tetragonal HfNb$_2$O$_4$ (I4$_1$/amd) (constrained to the HfV$_2$O$_4$ lattice) was studied in PET-OMat-S (machine-learned potential) (remark: doubtful: this method may have relaxed the cell to another structure than the given one; without LO-TO splitting), where its highest phonon wavenumber at q = 0 (without LO–TO splitting) equals 682 cm-1.

Within DFT-PBEsol, RbKS (F-43m) (remark: without LO-TO splitting) is found to have a highest phonon wavenumber at q = 0 (without LO–TO splitting) of 155 cm-1.

Within r2SCAN+D3(BJ), Sc2SbAsO6 (R3m) (remark: without LO-TO splitting) is found to have a highest phonon wavenumber at q = 0 (without LO–TO splitting) of 770 cm-1.

Within PET-OMat-S (machine-learned potential), trigonal PtSi$_4$C$_4$Sn (P3m1) (remark: without LO-TO splitting) is found to have a highest phonon wavenumber at q = 0 (without LO–TO splitting) of 874 cm-1.

Within DFT-PBEsol, orthorhombic In$_5$GaP$_4$Sb$_2$ (C222) (+1% uniaxial deformation along [010]) (remark: without LO-TO splitting) is found to have a highest phonon wavenumber at q = 0 (without LO–TO splitting) of 320 cm-1.

cubic SrSnF$_6$ (Fm$\bar{3}$m) was studied in PET-MAD-S 1.6 (machine-learned potential) (remark: without LO-TO splitting), where its highest phonon wavenumber at q = 0 (without LO–TO splitting) equals 621 cm-1.

rhombohedral NaTlI$_2$ (R3m) was studied in PET-MAD-S 1.6 (machine-learned potential) (remark: without LO-TO splitting), where its highest phonon wavenumber at q = 0 (without LO–TO splitting) equals 121 cm-1.

Within HISS, hexagonal WMoTaC$_3$ (P$\bar{6}$) (remark: without LO-TO splitting) is found to have a highest phonon wavenumber at q = 0 (without LO–TO splitting) of 693 cm-1.

orthorhombic Co$_4$Pt (Immm) was studied in PET-OMat-S (machine-learned potential) (remark: without LO-TO splitting), where its highest phonon wavenumber at q = 0 (without LO–TO splitting) equals 236 cm-1.

tetragonal HfTiN$_2$S (I4mm) was studied in LC-ωPBE+SOC (remark: without LO-TO splitting), where its highest phonon wavenumber at q = 0 (without LO–TO splitting) equals 711 cm-1.

hexagonal Y$_2$Ni$_2$GeSi (P$\bar{6}$m2) was studied in DFT-HSE06 (remark: without LO-TO splitting), where its highest phonon wavenumber at q = 0 (without LO–TO splitting) equals 304 cm-1.

Within DFT-PBEsol, orthorhombic Sn$_3$ZnSe$_4$ (Amm2) (remark: without LO-TO splitting) is found to have a highest phonon wavenumber at q = 0 (without LO–TO splitting) of 173 cm-1.

monoclinic Al$_2$S$_3$ (C2/m) (-2% (001) biaxial strain) was studied in rVV10 (remark: without LO-TO splitting), where its highest phonon wavenumber at q = 0 (without LO–TO splitting) equals 537 cm-1.

NbFeNiSi2 (I-4m2) was studied in DFT-PBEsol (remark: without LO-TO splitting), where its highest phonon wavenumber at q = 0 (without LO–TO splitting) equals 554 cm-1.

Hf6CNO (P312) (-1.5% uniaxial strain along [1-100]) was studied in PET-OMAD-S (machine-learned potential) (remark: without LO-TO splitting), where its highest phonon wavenumber at q = 0 (without LO–TO splitting) equals 607 cm-1.

Within DFT-HSE06, tetragonal PtPdPb$_4$ (P4/mmm) (remark: without LO-TO splitting) is found to have a highest phonon wavenumber at q = 0 (without LO–TO splitting) of 116 cm-1.

tetragonal Sn$_2$SSe (I4$_1$/amd) (under an applied pressure of 2 GPa) was studied in DFT-r2SCAN (remark: without LO-TO splitting), where its highest phonon wavenumber at q = 0 (without LO–TO splitting) equals 170 cm-1.

rhombohedral Pb$_3$Ta$_2$O$_8$ (R$\bar{3}$m) was studied in DFT-PBEsol (remark: without LO-TO splitting), where its highest phonon wavenumber at q = 0 (without LO–TO splitting) equals 875 cm-1.

rhombohedral PbSn (R$\bar{3}$m) was studied in PET-OMat-S (machine-learned potential) (remark: without LO-TO splitting), where its highest phonon wavenumber at q = 0 (without LO–TO splitting) equals 155 cm-1.

trigonal Pb$_2$CdI$_6$ (P$\bar{3}$1m) was studied in r2SCAN+D3(BJ) (remark: without LO-TO splitting), where its highest phonon wavenumber at q = 0 (without LO–TO splitting) equals 120 cm-1.

Within DFT-PBEsol, Sr4SSe3 (Cmmm) (on the lattice of Ba4SSe3) (remark: without LO-TO splitting) is found to have a highest phonon wavenumber at q = 0 (without LO–TO splitting) of 152 cm-1.

triclinic Sc$_4$Al$_3$GaO$_{12}$ (P$\bar{1}$) was studied in DFT-PBEsol (remark: without LO-TO splitting), where its highest phonon wavenumber at q = 0 (without LO–TO splitting) equals 699 cm-1.

Within HSE06+D3, rhombohedral LaClBrI (R3m) (remark: without LO-TO splitting) is found to have a highest phonon wavenumber at q = 0 (without LO–TO splitting) of 274 cm-1.

trigonal Zr$_2$O (P$\bar{3}$m1) was studied in DFT-r2SCAN (remark: without LO-TO splitting), where its highest phonon wavenumber at q = 0 (without LO–TO splitting) equals 406 cm-1.

triclinic H$_2$GaBr$_5$ (P1) was studied in HSE06+D3(BJ) (remark: without LO-TO splitting), where its highest phonon wavenumber at q = 0 (without LO–TO splitting) equals 2449 cm-1.

Within DFT-PBEsol, herzenbergite (SnS) (+2.4% (010) biaxial strain) (remark: doubtful: it relaxed to a cell whose proportions differ from the given one's by over 8%; without LO-TO splitting) is found to have a highest phonon wavenumber at q = 0 (without LO–TO splitting) of 271 cm-1.

Within EAM (force field), orthorhombic Au$_3$Cu$_5$ (Cmmm) (under an applied pressure of 6 GPa) (remark: without LO-TO splitting) is found to have a highest phonon wavenumber at q = 0 (without LO–TO splitting) of 232 cm-1.

monoclinic Cd$_2$Ge$_2$P$_3$Sb (C2) was studied in DFT-r2SCAN (remark: without LO-TO splitting), where its highest phonon wavenumber at q = 0 (without LO–TO splitting) equals 364 cm-1.

orthorhombic SrCaCdAsSb (Cmc2$_1$) was studied in MACE-MPA-0 (machine-learned potential) (remark: without LO-TO splitting), where its highest phonon wavenumber at q = 0 (without LO–TO splitting) equals 200 cm-1.

Within DFT-PBEsol, tetragonal MoB (shear strain of +2.25% between the [110] and [001] directions) (remark: without LO-TO splitting) is found to have a highest phonon wavenumber at q = 0 (without LO–TO splitting) of 677 cm-1.

trigonal BaCaAg$_2$As$_2$ (P$\bar{3}$m1) (+1% (11$\bar{2}$0) biaxial strain) was studied in DFT-PBEsol (remark: without LO-TO splitting), where its highest phonon wavenumber at q = 0 (without LO–TO splitting) equals 194 cm-1.

Within DFT-PBEsol, hexagonal LuCuSi (P6$_3$mc) (+3% (0001) biaxial strain) (remark: without LO-TO splitting) is found to have a highest phonon wavenumber at q = 0 (without LO–TO splitting) of 294 cm-1.